Simulation summary

hexagonal K₃P(10-10) slab in P6₃/mmc, No. 194, slab thickness = 9.9 Å; PBE+D3 (remark: doubtful: it includes the strain energy of another functional's geometry); surface energy: 0.50 J/m2
tetragonal Ca₃Cu₂O₄Cl₂(101) slab in I4/mmm, No. 139, slab thickness = 3.8 Å; LDA (remark: doubtful: it includes the strain energy of another functional's geometry); surface energy: 1.20 J/m2